Compound; Symmetry; System; Method; Result
CdGa2GeAs4; I-42m; on the lattice of CdGa2SnAs4; PBEsol; "shear modulus (Hill average) 33.18 GPa; Young's modulus (Hill average) 81.54 GPa; elastic constant C11 81.26 GPa; elastic constant C12 36.20 GPa; elastic constant C13 33.72 GPa; elastic constant C33 81.44 GPa"
Ba3Ga2Ge2; Immm; -; MACE-MPA-0 (machine-learned potential); "shear modulus (Hill average) 18.31 GPa; Young's modulus (Hill average) 46.55 GPa; Poisson's ratio (Hill average) 0.271; longitudinal speed of sound in a polycrystal 3.324 km/s; transverse speed of sound in a polycrystal 1.863 km/s; elastic Debye temperature 195.8 K"